Simulation summary

1. (101)-oriented alpha-cristobalite SiO<sub>2</sub> with 4.9 Q3 Si-OH surface sites per nm², band of the bend of OH bonded to Hf and Si (mixed with the Si-O stretch of OH bonded to Si; bend of OH bonded to Si; the higher in wavenumber of 2 such; 2 modes per cell) at the reacting site before the step Hf-O-H* + SiH(NMe2)3 → Hf-O-SiH(NMe2)2* + HNMe2 (earlier: HfCl4 binds at O-H and loses Cl as HCl, then H2O replaces the grafted group's Cl with OH, releasing HCl (three times)), cell area 1.6 nm²: r2SCAN+rVV10 (remark: such values missed their lab check in r2SCAN+rVV10) harmonic wavenumber of the band's lowest mode 996 cm-1, harmonic wavenumber of the band's highest mode 1015 cm-1, harmonic wavenumber (as seen by a field normal to the surface) 996 cm-1, harmonic wavenumber (as seen by a field parallel to the surface) 1005 cm-1
2. ZnInGaO<sub>4</sub> (R3m), gadolinium substitutional on indium (Gd<sub>In</sub>), modeled as ordered, uncharged defects at 1E20/cm³: HSE06 (partly with r2SCAN force constants) + T-matrix and Boltzmann transport (remark: the same calculation in r2SCAN missed its lab check; the real, disordered material conducts heat much less well) mean phonon-defect scattering rate (0.5 THz) 0.0042 ns⁻¹, mean phonon-defect scattering rate (1 THz) 0.073 ns⁻¹, mean phonon-defect scattering rate (1.5 THz) 0.55 ns⁻¹, mean phonon-defect scattering rate (2 THz) 29 ns⁻¹, mean phonon-defect scattering rate (3 THz) 23 ns⁻¹, mean phonon-defect scattering rate (4 THz) 40 ns⁻¹
3. gallium zinc oxide (amorphous, 1 Ga per 1 Zn), Zn atom (bonded to 4 O; 3.18 Å from the defect) at interstitial H (charge +1; as a hydroxyl; nearest metals Ga at 2.4 Å, Zn at 2.6 Å, Zn at 2.9 Å, Ga at 3.2 Å and Zn at 3.2 Å): HSE06 on r2SCAN geometries (remark: such values missed their lab check; a learned potential made the glass; includes a lasting rearrangement of the glass) quadrupole coupling C_Q of ⁶⁷Zn 41.4 MHz
4. SiC (F-43m), Sn on Si's site at the Si core of the 90° Shockley partial, Burgers vector 1/6⟨112⟩, line along ⟨110⟩, glide plane (111), core structure: glide set, with the double-period reconstruction, one defect per 12.3 Å of line: r2SCAN distance from Sn to its nearest atom (at the core, charge 0) 2.12 Å, Löwdin charge of Sn (at the core, charge 0) 1.08 e, distance of its best site from the core's centre (charge 0) 1.9 Å, excess Voronoi volume of its best site in the clean core (charge 0) 9.2 %
5. amorphous Ga<sub>2</sub>O<sub>3</sub>, O atom (neighbours Ga at 1.83 Å (which has 4 O), Ga at 1.86 Å (4 O), Ga at 1.92 Å (5 O)), melt-quench model no. 5, without defects: LAK ΔSCF on r2SCAN geometries (remark: not checked against measurements; a learned potential made the glass) core-level O 1s binding-energy shift (relative to its element's mean in the defect-free film) 0.30 eV
6. polar orthorhombic (Pca21) Hf<sub>0.5</sub>Zr<sub>0.5</sub>O<sub>2</sub> with Sc on 3.12% of the cation sites and H on 1.56% of the anion sites, zero external stress, random alloy modelled by one Zr<sub>16</sub>Hf<sub>15</sub>ScO<sub>63</sub>H SQS: r2SCAN+rVV10 mean Bader charge of Sc 2.11 e, mean Bader charge of Hf 2.73 e, mean Bader charge of Zr 2.69 e, mean Bader charge of O -1.36 e, mean Bader charge of H -0.65 e
7. gas-phase oxygen transfer Rh(MeCp) + N2O → RhO(MeCp) + N2: PBE0-D3(BJ)//ωB97X-D3(BJ) (remark: the same calculation in ωB97M-V missed its lab check on activation energies; spin-contaminated; part of the path wasn't followed, so the barrier may be higher; a far lower saddle may exist) transition-state enthalpy at 298 K (relative to the separated reactants, singlet path) -4.9 kJ/mol
8. bare monoclinic HfO2(001), surface Hf atom (bonded to 4 O and 2 H; 0.8 Å below the adsorbate-free surface's top heavy atom) beside reacted Si2H6 (split into H5Si2 (on Hf and O) and H (on Hf)), coverage 0.95 per nm²: HSE06 ΔSCF on r2SCAN+rVV10 geometries (remark: its lab check passed, but had no case like this; the surface is metastable, as it has a lower form; its calibration, in a metal, may not carry over; other products may be lower; less sure for a transition metal in a compound) core-level Hf 4f7/2 binding energy (from the vacuum level of the adsorbate-free surface, calibrated to one measured line) 21.93 eV
9. LaCu<sub>2</sub>Si<sub>2</sub> (I4/mmm): RPBE + Boltzmann transport (remark: the same calculation in r2SCAN missed its lab check) phonon-limited resistivity at 373 K (along a) 16.3 μΩ cm, phonon-limited resistivity at 373 K (along c) 15.7 μΩ cm, phonon-limited resistivity at 373 K (averaged over directions) 16.1 μΩ cm
10. MeOH adsorbed on chlorinated α-Al2O3(0001), with 5.1 terminal Cl and 5.1 bridging OH per nm², intact molecule, surface coverage 0.73 nm^-2: RPBE-D3//r2SCAN+rVV10 (remark: not checked against measurements) adsorption energy (negative if bound) -0.76 eV
11. Pmc2₁ MgZnO<sub>2</sub> with an Ce-for-Zn substitution level of 3.12% (6.6×10²⁰ cm⁻³), periodically doped ordered alloy, neutral impurities, r2SCAN cell parameters from before doping, excluding SOC: LAK on r2SCAN geometries (remark: not checked against measurements) shift on doping of the lowest level into which the valence band edge splits (minority spin) -0.076 eV, spectral weight of the lowest level into which the valence band edge splits (minority spin) 36 %, shift on doping of the second-lowest level into which the valence band edge splits (minority spin) 0.025 eV, spectral weight of the second-lowest level into which the valence band edge splits (minority spin) 56 %
12. amorphous 3:2:1 indium-gallium-zinc oxide, O atom (neighbours Ga at 1.91 Å (which has 5 O), In at 2.12 Å (6 O), In at 2.22 Å (6 O), In at 2.45 Å (6 O)), melt-quench model no. 7, without defects: r2SCAN ΔSCF (remark: not checked against measurements; a learned potential made the glass) core-level O 1s binding-energy shift (relative to its element's mean in the defect-free film) -0.17 eV
13. a-Y<sub>2</sub>Si<sub>2</sub>O<sub>7</sub>, reaction Si-O + NH3 → Si-NH2 + H-O of one molecule with one Si-O bond, at one 1.65 Å bond picked for a low product, with the attacked Si bonded to 4 O, and the leaving O to 1 Si and 2 Y at angles of 92° and 122° to the bond, with the molecule beside it, before it reacts: r2SCAN+rVV10 (remark: a learned potential made the glass; other bonds change too) Bader charge of the attacked Si 3.20 e, Bader charge of the leaving O -1.53 e, Bader charge of the molecule's N -1.33 e, Bader charge of the transferred H 0.47 e
14. Si-Ge bond oxidation in an aqueous medium with ClO⁻ as the oxidant (SiGe represented by a SiH(GeH<sub>3</sub>)(OH)-GeH<sub>3</sub> cluster), 3 additional explicit water molecules, 1 M etchant, single-step oxidation: ωB97M-V/C-PCM//B3LYP-D4 (remark: this method missed its lab check; the change with temperature is unreliable; only the oxidant's O transfer was searched, and its Cl transfer may be much faster; ωB97M-V's barriers for Ge and SiGe are far above those from measured etch rates) log10 of the Eyring rate per bond in s⁻¹ (80 °C, 1 mol/L of etchant) 5.8
15. GaN (P63mc) with Hf on 6.25% of the Ga sites (2.7×10²¹ cm⁻³), periodic array of neutral dopants, at the undoped r2SCAN lattice, no spin-orbit coupling: HSE06 on r2SCAN geometries (remark: not checked against measurements) mean energy of the second-lowest Hf d level in the conduction band (above the valence band edge) 5.40 eV, bottom of the second-lowest Hf d level in the conduction band (above the valence band edge) 5.03 eV, top of the second-lowest Hf d level in the conduction band (above the valence band edge) 5.57 eV, filling of the second-lowest Hf d level in the conduction band 0.0 %, share on Hf of the second-lowest Hf d level in the conduction band 48 %
16. diamond cubic Si (Fd-3m), germanium–copper defect pair (Ge<sub>Si</sub>–Cu<sub>i</sub>), charge 0, spin 1/2, about C2v symmetry, nucleus: Si with 4 Si at 2.36 to 2.39 Å and 1 Cu at 2.71 Å, 2.71 Å from the atom with the most spin: HSE06 (remark: probably depends on the cell's size) net spin on the atom (in its Voronoi cell) 0.011 electrons, net s spin on the atom (in its PAW sphere) 0.003 electrons, net p spin on the atom (in its PAW sphere) -0.001 electrons, net d spin on the atom (in its PAW sphere) 0.002 electrons